First-principles data

DFT-HSE06 gives Tm10S19 in P42/n (remark: 4f levels left out) a calculated minimum vertical gap between the valence and conduction bands of 1.22 eV and a calculated band gap with SOC of 1.17 eV.
DFT-r2SCAN gives HfW2O8 in P213 a ρ_calc of 5.80 g/cm³, a formation energy with respect to competing phases of 40 meV atom⁻¹ and a cohesive energy of the solid of 6.77 eV atom⁻¹.
DFT-r2SCAN gives half-Heusler BiPtLu in F-43m, #216 a ρ_calc of 13.25 g/cm³, a formation energy with respect to competing phases of -172 meV atom⁻¹, a cohesive energy of the solid of 5.19 eV atom⁻¹ and a DOS(EF) of 0.03 per eV per atom.
DFT-HSE06 gives Mn3Ge5Br16 in C2/m, #12 a formation energy from the elements of -0.9 eV atom⁻¹.
DFT-r2SCAN predicts that a (20-1) slab of rubidium hafnium telluride RbHf5Te8 in C2/m, #12 (remark: on (20−1), O next to Hf, H to Hf and Te) has a dissociation barrier of adsorbed H2O (r2SCAN) of 1.03 eV, a ΔE‡_diss from H2O(g) (r²SCAN) of 0.31 eV and an ETS(H2O dissociation, r²SCAN) of 0.306 eV.
the study of doping limits (r²SCAN, against HSE06's band edges) gives chalcopyrite MgSiSb2 an n-type doping limit below the conduction band minimum of 0.45 eV and a p-type doping limit relative to the valence band maximum of 0.16 eV.
r²SCAN+rVV10 predicts that the (100) surface of Tl3GdBr6 in C2 has an E_surf of 0.2 J/m2.
r²SCAN+rVV10 gives Na3SbSe3 in P2_13, #198 a shear modulus of 13 GPa and a tensile modulus of 33 GPa.
DFT-r2SCAN gives ErCu6Al6 in Immm a V/N of 14 Å³/atom.
DFT-r2SCAN predicts that CsZnTl4 intermetallic in Cmcm, #63 has a V/N of 32 Å³/atom.
DFT-r2SCAN predicts that Hf2TiN3 in P63mc has a formation energy from the elements of -1.9 eV atom⁻¹.
DFT-r2SCAN gives a (20-3) slab of lanthanum scandium rhodium oxide La8Sc7RhO24 in P-1, #2 an E_surf of 1.3 J/m2.
r²SCAN+rVV10 gives AgMgGaSe3 in I-42d a shear modulus of 17 GPa and a tensile modulus of 47 GPa.
DFT-r2SCAN predicts that the erbium tantalum carbide ErTa3C4 in Cmmm, #65 (remark: 4f moments left out) has a magnetization M of 0.0 μB/atom.
DFT-r2SCAN predicts that YNiAl4Ge2 in R-3m has a V/N of 18 Å³/atom.
r²SCAN, harmonic predicts that Al27TlCu8As18Se18 in P-4m2, #115 has a lowest optical phonon frequency ω_opt(Γ) in r2SCAN (< 0 if imaginary) of 5 1/cm, a highest optical phonon frequency at the Gamma point calculated with r2SCAN without LO/TO splitting of 399 1/cm, a DFT (r2SCAN) frequency of the lowest-lying period-doubling lattice mode (imaginary taken as negative) of 11 1/cm, a frequency of the most unstable phonon mode from r2SCAN (negative, or 0 if all modes are stable) of -10 1/cm and a maximum phonon frequency (r2SCAN) of 401 1/cm.
Experimentally, AgCd2GaS4 (Pmn21) has a density of 4.7557 g/cm³ (orthorhombic, X-ray density). r²SCAN+rVV10 predicts that the silver cadmium gallium sulfide AgCd2GaS4 in Pmn2_1, #31 has a ρ_calc of 4.76 g/cm³, a formation energy with respect to competing phases of 0 meV atom⁻¹ and a cohesive energy of the solid of 3.35 eV atom⁻¹.
DFT-HSE06 predicts that indium titanate in Pnma, #62 has a formation energy from the elements of -2.2 eV atom⁻¹.
DFT-r2SCAN gives the yttrium scandium molybdenum oxide Y35ScMo6O72 in P1, #1 a ρ_calc of 5.30 g/cm³, a formation energy with respect to competing phases of 3 meV atom⁻¹ and a cohesive energy of the solid of 6.95 eV atom⁻¹.
DFT-r2SCAN gives Y3Sb2Se in Immm, #71 a shear modulus of 43 GPa and a tensile modulus of 107 GPa.
DFT-r2SCAN predicts that the (100) surface of TmPd6Bi in Fm-3m has an E_surf of 1.4 J/m2.
DFT-r2SCAN gives the (10-13) surface of SrPdSi in P63/mmc a workfunction of 3.1 eV.
a hydrogen-like model (on r²SCAN+rVV10's band mass) gives the point defect Bi(Te) in BiSb7Te12 in C2/m, #12 (remark: a hydrogen-like estimate) a defect acceptor charge transition level (CTL) relative to EV from the HSE06 hybrid functional of 0.00 eV and a HSE06 depth of the defect's deepest level from the nearer band edge of 0.00 eV.
DFT-r2SCAN gives the zinc zirconium nitride ZnZrN2 in I-42d, #122 a magnetization M of 0.0 μB/atom.
B3LYP gives the magnesium copper zinc arsenide Mg7CuZn16As16 in C2/m, #12 a calculated Eg of 0.0 eV.
r²SCAN+rVV10 predicts that MgHf3N4 in I4/mmm has a compression modulus of 260 GPa.
r²SCAN+rVV10, against HSE06's band edges predicts that the point defect Cu(Sn) in tin monoxide in Pmn2_1, #31 has an acceptor level above the VBM of 0.84 eV and a distance of the deepest charge transition level from the closer band edge of 0.84 eV.
DFT-r2SCAN predicts that CeNiIn intermetallic in P-62m, #189 has a ρ_calc of 8.23 g/cm³, a formation energy with respect to competing phases of -3 meV atom⁻¹, a cohesive energy of the solid of 4.16 eV atom⁻¹ and a DOS(EF) of 1.23 per eV per atom.
DFT-r2SCAN gives a (02-3) slab of Fe2Co13 intermetallic in P-1, #2 an E_surf of 2.4 J/m2.
DFT-r2SCAN predicts that Sc4Co3Cu intermetallic in P4/mmm, #123 has a maximum on-site magnetic moment of 1.26 μ_B, a saturation magnetic polarisation Js of 0.12 T, a magnitude of the spin polarisation of the Fermi-level density of states of 18 % and a magnetic energy difference ΔE = E_other − EFM (lowest-energy other order) of 6 meV per magnetic atom.
DFT-r2SCAN predicts that YZnGa intermetallic in P6_3/mmc, #194 has a compression modulus of 80 GPa.
DD-r²SCANH with spin-orbit coupling gives AgGaTeS in Cc a calculated Eg of 1.7 eV.